{"compound": "monoclinic HfO2", "space_group": "#14", "system": "V_O-V_O complex, most stable geometry for each charge state", "method": "r²SCAN", "remark": "not checked against measurements", "Ω_rel at q = 0 [Å^3]": -2.5, "slope of the defect formation energy versus biaxial strain in the (001) plane (tensile positive) for charge state 0 [meV/%]": -7, "strain derivative of the defect formation energy under uniaxial tension along [100], charge state 0 [meV/%]": 4}
{"compound": "gas-phase dissociation RuCp(CO)2⁺ → RuCp(CO)⁺ + CO", "method": "ωB97M-V//ωB97X-D3(BJ)", "remark": "not checked against measurements; far from the other functionals", "D(0 K) [eV]": 1.74}
{"compound": "gas-phase reaction TiCl3(SMe) → TiCl3 + SMe", "method": "a collision-limit estimate on CCSD(T)//PBE0-D3(BJ)", "remark": "not checked against measurements", "upper limit of log10 k∞ (k∞ in s⁻¹) at 200 °C": -12.1, "upper limit of log10 k∞ (k∞ in s⁻¹) at 300 °C": -6.9, "upper limit of log10 k∞ (k∞ in s⁻¹) at 400 °C": -3.3}
{"compound": "glassy InGaZnO4", "system": "reaction Ga-O + H2 → Ga-H + H-O of one molecule with one Ga-O bond, at one 2.13 Å bond picked for a low transition state, with the attacked Ga bonded to 5 O, and the leaving O to 2 Zn, 1 In and 1 Ga at angles of 93°, 121° and 129° to the bond", "method": "r2SCAN+rVV10", "remark": "barely checked against measurements; a learned potential made the glass; probably about 0.2 eV too low, to judge by coupled cluster on molecules; the search is unsure in glasses with a metal; reducing the cations instead may be far more favourable", "barrier height ΔE‡ relative to the infinitely separated molecule and glass [eV]": 1.00, "activation energy Ea from the lowest-energy pre-reaction state at the bond [eV]": 0.49}
{"compound": "disordered RuO2 layer on Ru(0001), with 3.8 OH per nm² (a model of ruthenium's native oxide)", "system": "reaction Ru(tmm)(CO)3 → Ru(tmm)(CO)2* + CO (Ru(tmm)(CO)3 = tricarbonyl(trimethylenemethane)ruthenium) at a full inhibitor layer of (dimethylamino)trimethylsilane (bound by SiMe3(NMe2) + H* → SiC3H9* + C2H7N; 2.5 per nm²), 1.57 nm² cell, gas at 10 Pa", "method": "transition-state theory on optB88-vdW//r2SCAN+rVV10", "remark": "not checked against measurements; a surface atom is drawn up, over an unknown barrier; from a constrained structure, not a true saddle; its electronic state is in doubt; one patch of a glass that a learned potential made; the true top may be higher; with estimated vibrations", "log10 of the net rate per site in s⁻¹ at 150 °C, ignoring competing reactions": -18.7, "log10 of the net rate per site in s⁻¹ at 250 °C, ignoring competing reactions": -15.4, "log10 of the net rate per site in s⁻¹ at 350 °C, ignoring competing reactions": -13.1}
{"compound": "clean silicon (001) 2×1 surface under an equibiaxial in-plane strain of −1.5%", "system": "reaction GeH4(g) → GeH3* + H* (dissociative adsorption) at the two atoms of one dimer (bare Si and bare Si), 2.29 nm² simulation cell", "method": "transition-state theory on HSE06-D3(BJ)//r2SCAN+rVV10", "remark": "r2SCAN+rVV10 missed its lab check on barriers", "log10(k/s⁻¹) from the adsorbed state at 800 °C": 10.4, "log10(k/s⁻¹) from the adsorbed state at 1000 °C": 10.7}
{"compound": "the aqueous equilibrium [Sn(OH)5(H2O)]⁻ ⇌ [Sn(OH)6]²⁻ + H⁺", "method": "r2SCAN-D4/SMD//B3LYP-D4 with no outer waters and a literature proton hydration energy", "remark": "the same calculation in ωB97M-V/SMD missed its lab check; the method's mean absolute error on like measurements is 4.0 log units", "pK_a at 25 °C": 11.7}
{"compound": "CH3C(CH3)OH adsorbed on W(110)", "method": "RPBE//rev-vdW-DF2", "remark": "the same calculation in rev-vdW-DF2 missed its lab check", "formation energy taking CH4(g), H2O(g) and H2(g) as reference states [eV]": 3.05}
{"compound": "α-cristobalite SiO2(101) surface with 4.9 single silanols/nm²", "system": "etch step (*O)2Si(OH)2 + H2O(g) + NH3(g) → (*O)Si(OH)3 + *OH + NH3(g) (H2O breaking the Si-O back bond, with NH3 as the proton's relay; once the site has reacted with 1 H2O), lateral cell size: 1.63 nm²", "method": "r2SCAN+rVV10", "remark": "the saddle covers only a later part of the step", "barrier ZPE correction (referenced to the adsorbed initial state) [eV]": 0.00, "zero-point energy correction to the TS energy with respect to the isolated reactants [eV]": 0.21}
{"compound": "amorphous In-Ga-Zn oxide (In:Ga:Zn = 1:1:2)", "system": "O atom (bonded to 2 In and 1 Ga at 1.88 to 2.10 Å), defect-free, quenched sample 6", "method": "HSE06 on r2SCAN geometries", "remark": "such values missed their lab check; a learned potential made the glass", "¹⁷O C_Q [MHz]": 5.36}
{"compound": "W-doped Ru(10-10) (one substitutional dopant, site 0.7 Å below the surface)", "method": "rev-vdW-DF2", "remark": "this method missed its lab check on pure metals", "formation energy of substitutional W on the Ru site (referenced to the elemental solids) [eV]": -0.46, "segregation energy relative to the equivalent site 4.6 Å below the surface (negative if this site is favored) [eV]": -0.20}
{"compound": "monoclinic ZrO2", "space_group": "P21/c", "system": "C on O's site, charge -1, spin 1/2, on the O site with 4 Zr at a mean 2.21 Å, about C1 symmetry, nucleus: Zr with 6 O at 2.10 to 2.25 Å and 1 C at 2.24 Å, 2.24 Å from the atom with the most spin", "method": "r2SCAN on HSE06 geometries", "remark": "this charge is never the stable one", "⁹¹Zr quadrupole coupling constant CQ [MHz]": 30.9, "integrated spin magnetization in the atom's Voronoi volume [electrons]": -0.004}
{"compound": "gas-phase reaction [GaEt3]2 → 2 GaEt3", "method": "r2SCAN-D4//PBE0-D3(BJ)", "remark": "the dimer is a loose pair", "enthalpy of dissociation at 298 K [kJ/mol]": 29.6}
{"compound": "CH4 adsorbed on Mo(321) precovered with 5.4 C per nm²", "system": "1.11 nm² cell", "method": "RPBE//rev-vdW-DF2", "remark": "the same calculation in rev-vdW-DF2 missed its lab check on clean surfaces; the surface itself rearranges; the layer rearranges into a lower form than its reference; the layer has a lower arrangement that the search missed", "adsorption energy ΔE_ads (exothermic negative) [eV]": -0.04}
{"compound": "CH3CH(CH2)NC(CH2)N adsorbed on Ni/Si-terminated NiSi(111)", "method": "r2SCAN+rVV10//rev-vdW-DF2", "remark": "the same calculation in rev-vdW-DF2 missed its lab check", "formation energy taking CH4(g), NH3(g) and H2(g) as reference states [eV]": 4.01}
{"compound": "amorphous InGaO_x (In/Ga = 1/1)", "system": "O atom (neighbours Ga at 1.86 Å (which has 5 O), Ga at 1.86 Å (4 O), In at 2.26 Å (6 O), In at 2.53 Å (7 O)), non-defective cell, melt-quench realization 4, spectrum broadened by 1 eV, photon energies calibrated using the experimental ZnO peak", "method": "r2SCAN with half a core hole", "remark": "such values missed their lab check; a learned potential made the glass", "O K-edge XANES onset energy at σ = 0.25 Mb [eV]": 532.50, "absorption-weighted mean photon energy ⟨E⟩ at the O K edge from 528 to 548 eV [eV]": 539.08, "location of the 1st of 4 maxima in the O K-edge absorption cross-section [eV]": 535.0, "energy of the 2nd of 4 maxima in the oxygen K-edge X-ray absorption spectrum [eV]": 537.3, "hν at O K-edge XAS peak 3 of 4 [eV]": 541.2, "X-ray absorption peak energy Ep (O K edge, 4th of 4 peaks) [eV]": 546.7}